Computed values

Compound & Symmetry & Case & Theory & Remark & Calculated band gap [eV] & measured \\
\hline
monoclinic ordered ZnGa0.5Al1.5O4 & Cm & - & HSE06@PBE & - & 4.06 & - \\
orthorhombic ZnSnN2 & Pna21 & - & DFT-PBEsol & - & 0.16 & - \\
trigonal BaBSiH & P3m1 & - & DFT-PBEsol & - & 0.00 & - \\
LiSrGaP2 & I-4m2 & +2% uniaxial strain along [110] & GW (G0W0 from PBE) & - & 1.15 & - \\
t-HfO2 & - & pressure: 8 GPa & DFT-PBEsol & - & 4.35 & HfO2 (phase not stated) at ambient pressure: band gap 5.93 eV \\
tetragonal Ti2ZrPb3O9 & P4mm & - & DFT-PBE & - & 1.91 & - \\
monoclinic Mg3PbSe2Te2 & Cm & - & HSE06@PBE & - & 2.27 & - \\
hexagonal Zr5MoN6 & P-6m2 & with the lattice vectors of HfZr5N6 & optB88-vdW & - & 0.00 & - \\
hexagonal ScLiO2 & P-6m2 & - & GW (G0W0 from PBE) & - & 5.29 & - \\
monoclinic Al2InNiBe2 & Pm & pressure: 12 GPa & DFT (LDA) & - & 0.00 & - \\
cubic BiCrSrPbSe6 & F-43m & - & DFT-r2SCAN & - & 0.00 & - \\
Ge2VBiS5 & P3m1 & - & HSEsol & doubtful: the step to a band edge, which was taken from another method's bands, may not hold here & 0.98 & - \\